DFT results

## KTaF₆ (potassium hexafluorotantalate) in #132
DFT (r2SCAN) results
formation energy: -3.51 eV/atom

## Li₂ThAs₂ in #164
DFT (PBEsol) results
formation energy: -1.01 eV/atom

## Mo₅Ni₂ in #12
BEEF-vdW results
remark: doubtful: it includes the strain energy of another functional's geometry
formation energy: 0.20 eV/atom

## GaHfZr₂N₄ in #10
hybrid DFT (HSE06) results
formation energy: -1.24 eV/atom

## Cu3PSe4 in Pmn21
r2SCAN+rVV10 results
remark: doubtful: it includes the strain energy of another functional's geometry
formation energy: -0.20 eV/atom

## ZnVPO₆ in #8
hybrid DFT (HSE06) results
formation energy: -2.11 eV/atom

## 1T-tantalum disulfide in #164
MACE-MPA-0 (machine-learned potential) results
remark: doubtful: it includes the strain energy of another functional's geometry
formation energy: -1.03 eV/atom
expt.: TaS2 (phase not stated): formation enthalpy -84.6 kcal/mol (298 K)

## HfSc₃Zn₂Al₆ in #160
DFT (r2SCAN) results
formation energy: -0.50 eV/atom

## K₂HgCl₄ in #12
DFT (PBEsol) results
formation energy: -1.41 eV/atom

## Pb₃Hg₃S₄Te₂ in #156
DFT (r2SCAN) results
formation energy: -0.28 eV/atom

## CoAgInBi in #31
TM results
remark: doubtful: it includes the strain energy of another functional's geometry
formation energy: 0.21 eV/atom

## Ba₈Cu₃Au₃Zn₂ in #1
PET-OMat-S (machine-learned potential) results
formation energy: -0.33 eV/atom